Task: estimate the r2SCAN+rVV10 result for the ligand transfer O* + GeF4 → O-GeF3* + F*, which hands F to a top Zn atom (originally bonded to 3 O) on pristine wurtzite ZnO(10-10) (1.34 nm^2 surface supercell).
Answer: F-Zn distance of the newly formed bond in the product 1.97 angstrom and Ge-O distance of the newly formed bond in the product 1.87 angstrom

Task: estimate the HSE06 hybrid DFT result for Bi_La in hexagonal lanthanum(III) oxide (charge +1, spin 1/2, about C3v symmetry, nucleus: O with 1 Bi at 2.14 Å and 3 La at 2.48 to 2.61 Å, with the most spin, mean of 3 alike) (remark: this charge is never the stable one).
Answer: oxygen-17 hyperfine interaction tensor eigenvalue closest to zero -0.69 MHz, intermediate-magnitude principal value of the ¹⁷O hyperfine tensor -1.44 MHz, ¹⁷O principal hyperfine coupling constant (largest in magnitude) -96.6 MHz and core-polarization contribution to the ¹⁷O isotropic hyperfine coupling constant 27.4 MHz

Task: estimate the r2SCAN meta-GGA result for Si-substituted BP (F-43m, B-site dopant fraction 6.25%, dopant concentration 2.7×10²¹ cm⁻³) (periodically repeated neutral dopants, lattice constants fixed at the undoped r2SCAN values, no SOC) (remark: the same calculation in HSE06 missed its lab check).
Answer: theoretical shift in bandgap energy from the undoped to the doped crystal (host-like band edges) -0.119 eV

Q: What does r2SCAN meta-GGA give for an O atom (bonded to 1 In and 2 Ga; 2.48 Å from the defect) at interstitial H (charge -1; as a hydroxyl; nearest metals Ga at 2.3 Å, Ga at 2.5 Å, Ga at 2.6 Å, Ga at 2.7 Å and Ga at 2.7 Å) in amorphous indium-gallium oxide (1:5 In:Ga) (remark: not checked against measurements; a learned potential made the glass; metals trap two of the electrons, and in HSE06 such forms are almost never as stable as charge +1; includes a lasting rearrangement of the glass; without the cell's charged background, about 0.2 eV higher per unit of positive charge; with the core hole its sign may differ)?
A: The O 1s XPS binding energy shift (initial-state approximation) referenced to the mean of all O sites in the defect-free film is -0.30 eV and the initial-state contribution to the O 1s binding energy shift, referenced to the same atom with no defect present is -0.47 eV.

Q: What does r2SCAN on r2SCAN+rVV10 geometries give for a surface Hf atom (bonded to 6 O, and to N of the adsorbate; 1.0 Å below the adsorbate-free surface's top heavy atom; one of 2 alike) beside intact adsorbed Hf(NMe2)4 on hydroxylated (001) surface of monoclinic HfO2 with 7.6 bridging OH groups per nm² (areal coverage of 0.95 per square nanometer) (remark: at best metastable, as a reacted form is lower)?
A: The initial-state Bader charge of Hf (no core hole) is 2.63 e, the QTAIM charge of Hf in the presence of the core hole, including the hole's charge is 2.75 e and the spread of the Hf 4f7/2 initial-state shifts across like atoms (highest minus lowest) is 0.33 eV.

Task: estimate the r2SCAN with a full core hole result for an O atom (neighbours Ga at 1.90 Å (which has 5 O), Zn at 1.90 Å (4 O), Zn at 1.95 Å (4 O)) in amorphous gallium-zinc oxide (2:1 Ga:Zn) (quenched sample no. 2, free of defects, convolved with a 1 eV broadening function, energies calibrated on the observed peak of ZnO) (remark: not checked against measurements; a learned potential made the glass).
Answer: cross section at the 1st of 3 maxima in the O K-edge NEXAFS spectrum 1.08 Mb, σ_abs at O K-edge peak 2 of 3 0.78 Mb and oxygen K-edge X-ray absorption cross section at peak 3 of 3 0.38 Mb

Task: estimate the r2SCAN+rVV10 result for the antipolar Pbca phase of ZrO2 with Sc and W substituted on 6.25% and 3.12% of the cation sites, respectively (zero external stress, random alloy modelled by one Zr29Sc2WO64 SQS).
Answer: CN_eff(O) 3.4 and average bond length of O 2.137 angstrom

Q: What does r2SCAN meta-GGA give for heavily doped GaAs (F-43m) with 1.56% substitution of As by P ([P] = 3.4×10²⁰ cm⁻³) (periodically repeated neutral dopants, lattice constants fixed at the undoped r2SCAN values) (remark: not checked against measurements)?
A: The theoretical strain-induced band-gap shift (dopant lattice strain only) is 0.015 eV.

Q: What does HSE06 on r2SCAN+rVV10 geometries give for an SnS-type monolayer of SnGeSe2 (Ge and Se above, Sn and Se below) (structure relaxed starting from a polar configuration) (remark: not checked against measurements)?
A: The 2D in-plane polarisation is 406 pC/m, the electrostatic potential offset of the upper vacuum from the lower vacuum is -0.404 V and the mean effective charge of a metal cation over its polar off-centre shift is 4.6 e.

Task: estimate the r2SCAN+rVV10 result for the reaction Al-O + CH3OH → Al-OCH3 + H-O of one molecule with one Al-O bond in LaAlO3 (amorphous) (at one 1.72 Å bond between the attacked Al (bonded to 4 O) and the leaving O (bonded to 1 Al and 2 La, at 103° and 143° to the bond), selected for its low transition state) (remark: this method missed its lab check on reaction energies; a learned potential made the glass; other bonds change too; the search is unsure in glasses with a metal; the attacked bond doesn't fully break).
Answer: change in Gibbs free energy on reaction at 1 bar per gaseous species and 25 °C 1.13 eV, change in Gibbs free energy on reaction at 1 bar per gaseous species and 400 °C 1.88 eV and change in Gibbs free energy on reaction at 1 bar per gaseous species and 900 °C 2.83 eV

Task: estimate the binary-encounter-Bethe (BEB) theory on Hartree-Fock orbitals with an ωB97M-V threshold result for gaseous InH2(NHtBu) (name: (tert-butylamido)dihydridoindium) (remark: this method missed its lab check).
Answer: maximum total ionisation cross section by electron impact 17.8 Å²

Task: estimate the rev-vdW-DF2 result for the band of the O-H stretch of OH bonded to Si (2 modes per cell) at the reacting site after the step Hf-O-H* + HfCl4 → Hf-O-HfCl3* + HCl (earlier: HfCl4 binds at O-H and loses Cl as HCl, then H2O replaces the grafted group's Cl with OH, releasing HCl (three times)) on (101) surface of α-cristobalite SiO2 with 4.9 Q³ silanols/nm² (supercell cross-section 1.6 nm²) (remark: not checked against measurements; the product may have lower forms).
Answer: per-cell infrared absorption intensity for light polarized normal to the surface 15 km/mol

Q: What does optB88-vdW//rev-vdW-DF2 give for HCO/Ir(100) (remark: the same calculation in rev-vdW-DF2 missed its lab check)?
A: The E_form (ref. CH4(g), H2O(g), H2(g)) is 0.74 eV.

Task: estimate the r2SCAN meta-GGA result for a Zn atom (bonded to 4 O; 3.57 Å from the defect) at an O vacancy with one H 2.2 Å away (charge -1; as H on metal; the missing O was bonded to 2 Ga and 2 Zn; the metals nearest to the vacant site are Ga at 1.4 Å, Ga at 1.6 Å, Zn at 2.1 Å, Zn at 2.6 Å and Zn at 2.7 Å) in amorphous gallium-zinc oxide (1:1 Ga:Zn) (remark: not checked against measurements; a learned potential made the glass; metals trap two of the electrons; without the cell's charged background, about 0.2 eV higher per unit of positive charge; with the core hole its sign may differ).
Answer: Zn 1s XPS binding energy shift (initial-state approximation) referenced to the mean of all Zn sites in the defect-free film -0.63 eV and initial-state contribution to the Zn 1s binding energy shift, referenced to the same atom with no defect present 0.51 eV

Q: What does HISS give for Va_Zr–Va_O in ordered Hf0.5Zr0.5O2 [Pc, #7] (O position, neighbour shell 1 Hf + 2 Zr averaging 2.11 Å, spin moment 1 μB at q = -1, 0 μB at q = -2) (remark: one charge is never the lowest (negative U); the host also self-traps holes; from an extrapolated curve; such barriers missed their lab check, and real ones can be far lower)?
A: The Eb,p (classical, CC diagram, q = -2 before capture) is 0.04 eV.

Task: estimate the r2SCAN+rVV10 result for HfO2 (polar orthorhombic Pca2₁) doped with Y on 6.25% of the cation sublattice and charge-balanced by vacancies on 1.56% of O sites (film orientation (111), biaxial strain -2%, one Hf30Y2O63 SQS, switching path: uniform, via tetragonal).
Answer: anion switching displacement relative to the cations (mean) 0.555 angstrom and effective anion charge averaged over the switching path -1.95 e